When the (Cd<sub>Ga</sub> + Li<sub>i</sub>) complex in α-GaN (charge 0, atom: Li with 3 N at 1.95 to 1.97 Å, 5 Ga at 2.35 to 2.39 Å and 1 Cd at 2.40 Å, part of the defect) is calculated with DFT-r2SCAN, the ground-state Bader charge of Li is 0.81 e.

We ran r2SCAN molecular dynamics on the recoil ejection of S from the surface of initially adsorbate-free Mo(110) slab with S added at an areal density of 14.3 nm⁻² (outward normal impulse on an outermost sulfur atom bound to 1 surface molybdenum atom, recoil energy 6.231 eV, one trajectory in a 0.84 nm² simulation cell at 0 K) and found that its displacement of S along the outward surface normal after 8.89 fs is 0.53 Å, its displacement of S along the outward surface normal after 19.31 fs is 1.05 Å, its displacement of S along the outward surface normal after 31.59 fs is 1.56 Å, its displacement of S along the outward surface normal after 45.98 fs is 2.04 Å, its displacement of S along the outward surface normal after 65.74 fs is 2.55 Å and its displacement of S along the outward surface normal after 92.46 fs is 3.06 Å.

When a Si atom (bonded to 1 H at 1.48 Å, 2 O at 1.64 to 1.65 Å and 1 Si at 2.31 Å; bonded to the added H; 0.2 Å into the Si0.5Ge0.5 from the interface) at interstitial H (charge 0; spin moment 1 μB; 0.6 Å into the amorphous SiO2 from the interface) in a stack of SiO<sub>2</sub> on Si<sub>0.5</sub>Ge<sub>0.5</sub>(001) pseudomorphic to Si is calculated with HSE06 ΔSCF (remark: atoms' shifts narrowly missed their lab check; one small model of the interface; the alloy is an ordered stand-in; the mean of any spin-split line; includes a wider rearrangement of the stack; the frozen core made Si's shifts 12% too large in test molecules), the E<sub>B</sub>(Si 2p) − ⟨E<sub>B</sub>⟩(Si 2p inside defect-free Si<sub>0.5</sub>Ge<sub>0.5</sub>) is 1.90 eV.

We ran r2SCAN+rVV10//rev-vdW-DF2 on SiH<sub>2</sub>I<sub>2</sub> on Si-terminated NbSi<sub>2</sub>(10-12) with 16.3 F atoms per nm² preadsorbed (supercell area of 1.53 nm²) (remark: the same calculation in rev-vdW-DF2 missed its lab check on clean surfaces; the surface itself rearranges; it may split as it lands; the layer has a lower arrangement that the search missed; may include a further rebuilding of the surface) and found that its chemisorption or physisorption energy (negative if bound) is -0.46 eV.

When O interstitial near the a-Al<sub>2</sub>O<sub>3</sub>/β-Ga<sub>2</sub>O<sub>3</sub>(-201) interface (0.7 Å into the β-Ga2O3 from interface 1, bonded to 3 Ga at charge +1, bonded to 3 Ga at charge -2) is calculated with DFT-r2SCAN (remark: one site in one model; a metastable level in HSE06; the defect moves or rebonds away from this site; its depth differs with its charge; the same calculation in HSE06 missed its lab check), the (0/-1) CTL referenced to the VBM of β-Ga<sub>2</sub>O<sub>3</sub> is 2.66 eV.

When Sn-doped InN (P63mc, 6.25% of In sites substituted, 2.0×10²¹ cm⁻³) (periodic dopants in the neutral charge state, lattice vectors of the r2SCAN-relaxed undoped host, spin-orbit effects omitted) is calculated with TASK on r2SCAN geometries (remark: the same calculation in HSE06 missed its lab check), the calculated E<sub>g</sub>(charged) − E<sub>g</sub>(neutral) for the undoped host with as many extra electrons in jellium is -0.103 eV, the blue shift of the absorption edge of the undoped host at the same electron concentration in jellium is 2.265 eV, the Drude effective mass of the pure host with as many conduction electrons on a homogeneous positive background is 0.525 m0 and the unscreened ħω_p (undoped host, same electron count, jellium background) is 2.29 eV.

We ran DLPNO-CCSD(T)/CBS//B3LYP-D4 plus ωB97M-V/SMD solvation on Si-Si scission by NH<sub>2</sub>O⁻(aq) (Si model cluster: SiH<sub>2</sub>F-SiH<sub>3</sub>) (1 M etchant, 3 more waters treated explicitly, associative channel) (remark: this method missed its lab check; the change with temperature is unreliable; rough, as its top isn't a saddle) and found that its base-10 logarithm of the per-bond Eyring rate in s⁻¹ at 80 °C and an etchant concentration of 1 mol L⁻¹ is 1.5.

We ran transition-state theory with Eckart tunneling on ωB97M-V//ωB97X-D3(BJ) (ωB97X-V for some structures) on the gas-phase ligand exchange MoCp(CO)2(NO) + Al(CH3)3 → Mo(CH3)(CO)2(NO) + Al(CH3)2Cp (remark: not checked against measurements) and found that its log₁₀[k<sub>∞</sub>(100 °C)/(cm³ molec⁻¹ s⁻¹)] is -42.9, its log₁₀[k<sub>∞</sub>(200 °C)/(cm³ molec⁻¹ s⁻¹)] is -37.1, its log₁₀[k<sub>∞</sub>(300 °C)/(cm³ molec⁻¹ s⁻¹)] is -33.3 and its log₁₀[k<sub>∞</sub>(400 °C)/(cm³ molec⁻¹ s⁻¹)] is -30.6.

We ran G0W0@ωB97X-D3(BJ)//ωB97X-D3(BJ) on gaseous Rh(MeCp)(C2H4)2 (name: bis(ethylene)(methylcyclopentadienyl)rhodium) (remark: not checked against measurements) and found that its ionization energy of occupied level 25, counted from the highest, degenerate levels grouped is 19.2 eV, its ionization energy of occupied level 26, counted from the highest, degenerate levels grouped is 21.4 eV, its ionization energy of occupied level 27, counted from the highest, degenerate levels grouped is 22.5 eV, its ionization energy of occupied level 28, counted from the highest, degenerate levels grouped is 23.6 eV, its ionization energy of occupied level 29, counted from the highest, degenerate levels grouped is 23.9 eV and its ionization energy of occupied level 30, counted from the highest, degenerate levels grouped is 27.0 eV.

We ran transition-state theory on HSE06-D3(BJ)//r2SCAN+rVV10 with a ωB97M-V cluster correction on the etch step (*Si)2(*SiH)Si(NH2) + HF(g) + HF(g) → (*Si)(*SiH)SiF(NH2) + *SiH + HF(g) (HF breaking the Si-Si back bond, with a second HF as the proton's relay) on Si(100)-(2×1), with one NH2 and one H on each dimer, and every NH2 on the same side of the row (1.18 nm² cell) (remark: r2SCAN+rVV10 missed its lab check on barriers; a higher saddle may lie on the way; a lower path may exist; the relay never takes the proton) and found that its log10 of the rate constant in s⁻¹ for reaction from the adsorbed state at 25 °C is -22.6, its log10 of the rate constant in s⁻¹ for reaction from the adsorbed state at 250 °C is -6.8 and its log10 of the rate constant in s⁻¹ for reaction from the adsorbed state at 600 °C is 1.7.

When Br<sub>i</sub> diffusion in RuSi (space group Pm-3m, cubic) (path through substitutional Br formed by Si kick-out, 1 bar Br<sub>2</sub> atmosphere, ideal dilute behaviour assumed, compound formation excluded) is calculated with r2SCAN + harmonic transition-state theory (remark: not checked against measurements; the small cell strains the interstitial, raising its energy; the small cell strains the saddle, raising its energy; one saddle of the network is mostly a move of host atoms, with an assumed prefactor; the barrier differs much at the rougher settings that chose the path), the base-10 logarithm of the permeability in atoms per meter per second at 100 °C is -145.7, the base-10 logarithm of the permeability in atoms per meter per second at 400 °C is -72.9 and the base-10 logarithm of the permeability in atoms per meter per second at 800 °C is -39.1.

When Li<sub>Pb</sub> in clausthalite (PbSe) is calculated with r2SCAN+rVV10 with HSE06 band edges + a hydrogenic model with r2SCAN's band mass (remark: spin-orbit coupling matters here, and is left out; this method missed its lab check), the (-1/0) acceptor level above the valence band is 0.00 eV and the (-1/0) acceptor level below the conduction band is 0.72 eV.